Task: estimate the B3PW91 result for gamma-YPS.
Answer: calculated width of the largest electronic gap close to E$_{F}$ 7.046 eV and calculated ε(lowest unoccupied) − ε(highest occupied) 7.046 eV

Task: estimate the DFT (r2SCAN) result for V substituting for Mo in MoCuAl4 (P4/mmm) (1 in 4) (remark: doubtful).
Answer: total spin moment per cell 0.559 μB

Q: What does PET-OMAD-S (machine-learned potential) give for tetragonal MgZrPd$_{2}$ (P4/mmm)?
A: The atomic volume is 17.1 Å³/atom.

Q: What does hybrid DFT (HSE06) give for rhombohedral LiGdS$_{2}$ (R-3m)?
A: The largest local spin magnetic moment μ$_{spin}$ is 6.863 μB.

Task: estimate the DFT (PBEsol) result for the (11-20) surface of Pb2SnSTe2 (P3m1) (6.6 Å film).
Answer: specific surface energy 0.44 J/m²

Q: What does r2SCAN+D3(BJ) give for a 2D sheet of monoclinic Zr$_{2}$TiSnTe$_{8}$ (P2/m) (2 ML)?
A: The avg. NN distance r$_{NN}$ is 2.829 angstrom, the thickness excluding van der Waals radii is 10.37 angstrom and the average layer-to-layer distance is 6.746 angstrom.

Q: What does r2SCAN+rVV10 give for Cu on the Ni site (Cu$_{Ni}$) in δ-Al$_{3}$Ni$_{2}$ (1/18 substitution)?
A: The substitution energy is 0.78 eV.

Q: What does PET-OMat-S (machine-learned potential) give for the tetragonal TaRhNiZn (100) surface (I-4m2) (slab thickness = 7.7 Å)?
A: The specific surface energy is 2.09 J/m².